DFT results

When ordered K0.6Li0.4I in Imm2, #44 is calculated with LDA (remark: doubtful: it includes the strain energy of another functional's geometry), the formation energy from the elements is -1.6 eV per atom.

We ran LDA on ordered K0.5Rb0.5AlSi in P4mm, #99 and found that its formation energy from the elements is -0.1 eV per atom.

When Sr2AuAl7 in P-4m2, #115 is calculated with GGA-PBEsol, the formation energy from the elements is -0.3 eV per atom.

We ran LDA on BeLiVO4 in I-4, #82 and found that its formation energy from the elements is -2.7 eV per atom.

When RbSiH3 in P21/m is calculated with LDA, the formation energy from the elements is -0.2 eV per atom.

When Y2NBi in P4/nmm, #129 is calculated with MACE-MPA-0 (machine-learned potential), the formation energy from the elements is -1.3 eV per atom.

When PbMg2ZnSeTe3 in Amm2, #38 is calculated with HSE, the formation energy from the elements is -0.7 eV per atom.

When ordered Zr0.75Ti0.25N in Pmm2, #25 is calculated with SevenNet-0 (machine-learned potential), the formation energy from the elements is -1.6 eV per atom.

We ran r²SCAN on Ni9InSb2 in P-3m1, #164 and found that its formation energy from the elements is -0.1 eV per atom.

We ran r²SCAN on Mg2PdIn in P4/mmm, #123 and found that its formation energy from the elements is -0.4 eV per atom.

When NaZr2BiTe2 in R-3m, #166 is calculated with HSE, the formation energy from the elements is -0.8 eV per atom.

When ordered In0.5Ga0.5P0.5As0.5 in Pmn21, #31 is calculated with GGA-PBEsol, the formation energy from the elements is -0.3 eV per atom.

When CsBa2TlI6 in R3, #146 is calculated with r2SCAN+D4, the formation energy from the elements is -1.9 eV per atom.

We ran r²SCAN on LaTa2Ru3 in P4/mmm, #123 and found that its formation energy from the elements is -0.4 eV per atom.

When ordered W0.8Mo0.2N in P-6m2, #187 is calculated with r²SCAN, the formation energy from the elements is -0.2 eV per atom.

We ran PET-MAD-S 1.6+D3(BJ) (machine-learned potential) on FrLaS2 in P63/mmc and found that its formation energy from the elements is -2.2 eV per atom.

We ran r2SCAN+D3(BJ)-ATM on BiP3S2Te4 in R3m, #160 and found that its formation energy from the elements is 0.1 eV per atom.

When LaIrGe in I41md, #109 is calculated with revTPSS (remark: doubtful: it includes the strain energy of another functional's geometry), the formation energy from the elements is -0.8 eV per atom.

When HfVCN in Pmn21, #31 is calculated with r2SCAN+D3(BJ), the formation energy from the elements is -0.9 eV per atom.

When In2Sc2Zr in I4/mmm is calculated with AM05, the formation energy from the elements is -0.2 eV per atom.

We ran LDA on Sr4Bi2O in I4mm, #107 (remark: doubtful: it includes the strain energy of another functional's geometry) and found that its formation energy from the elements is -1.6 eV per atom.

We ran PET-OMat-S (machine-learned potential) on CuAu-ordered GaAlN2 in P-4m2 and found that its formation energy from the elements is -1.0 eV per atom.

We ran r2SCAN-L on TaAu3 in Pmmn (remark: doubtful: it includes the strain energy of another functional's geometry) and found that its formation energy from the elements is 0.1 eV per atom.

We ran r2SCAN+SOC on V3Ta2TiC6 in P4mm, #99 and found that its formation energy from the elements is -0.7 eV per atom.